When PbSnSeS [Pmm2] (+1% biaxial strain in the (100) plane) is calculated with r²SCAN, the d_max from Sn to its first coordination shell is 3.361 Å and the strain along the (100) plane normal is -0.638 %. When SnGe7 [Pmm2] is calculated with EV93, the density of states within about 0.2 eV of the Fermi energy is 0.010 states/eV per atom. We ran HLE17 on Al2GaIn2P5 [I-4m2, #119] and found that its computed band gap E_g is 1.92 eV. We ran r²SCAN on Sc2CS [I-42d, #122] and found that its E_form is -1.23 eV per atom. When Cu4Pd [I4/m, #87] is calculated with OFR2, the density of states within about 0.2 eV of the Fermi energy is 0.322 states/eV per atom. When Ta3GeC [Cmcm] is calculated with PBEsol, the density of states within about 0.2 eV of the Fermi energy is 0.386 states/eV per atom, the Hill shear modulus is 120.7 GPa, the Young's modulus E in the Hill approximation is 310.8 GPa, the Poisson's ratio ν_H in the Hill approximation is 0.288, the longitudinal sound velocity v_l (polycrystalline) is 5.277 km s⁻¹ and the transverse wave speed c_T in a polycrystalline solid is 2.880 km s⁻¹. We ran PBEsol on Al2Ga2S2Te3Se [P1, #1] (remark: doubtful) and found that its electron effective mass is 0.40 mₑ. We ran PBEsol on SrRbSbCl6 [P312, #149] and found that its minimum optical phonon frequency ω_min at the Γ point (imaginary modes negative) is 22.08 cm-1, its mean electronic dielectric constant ε_∞ is 2.890, its n_∞ (orientational average) is 1.700 and its birefringence n_∥ − n_⊥ relative to the optic axis is -0.106. When Au2Pt [I4/mmm, #139] is calculated with r²SCAN, the volume per atom is 16.7 Å3/atom. We ran PBEsol on AuSrO2 [C2/m, #12] and found that its ε(0) is 15.0. When ZnIrLaY [F-43m, #216] is calculated with HSE06, the density of states within about 0.2 eV of the Fermi energy is 0.487 states/eV per atom, the Fermi-surface average of v_F is 6.071 10⁵ m/s, the Hill shear modulus is 26.94 GPa, the Young's modulus E in the Hill approximation is 73.24 GPa, the elastic stiffness c11 is 132.5 GPa and the elastic stiffness c12 is 63.70 GPa. We ran r²SCAN on A15 AuTi3 and found that its density ρ is 8.584 g/cc, its mean NN distance is 2.619 Å, its lattice parameter a is 5.089 Å and its ⟨d⟩ from the Au site to its 12 NNs is 2.845 Å. Experiment gives it a = 5.096 Å (A15, X-ray diffraction). When SnLa2CaC [P4/mmm, #123] is calculated with HSE06, the computed band gap E_g is 0.00 eV. We ran r²SCAN on CuCsC2 [P4/mmm, #123] (using the RbCuC2 cell parameters) and found that its computed minimum direct band gap is 1.529 eV. When GaAl3Pt4Ge4 [P-43m, #215] is calculated with PBEsol (remark: doubtful), the density of states within about 0.4 eV of the Fermi energy is 0.356 states/eV per atom. We ran r²SCAN on Cd4HgS4Te [Imm2] (+2% biaxial strain in the (001) plane) and found that its volume per atom is 27.5 Å3/atom.